First-principles data

Task: estimate the MACE-MPA-0 (machine-learned potential) result for Bi₂LaLiO₇ (No. 119).
Answer: ΔH_f -1.67 eV/atom

Q: What does MACE-MPA-0 (machine-learned potential) give for ordered CdS₀.₆Se₀.₂Te₀.₂ (No. 44)?
A: The ΔH_f is -0.59 eV/atom.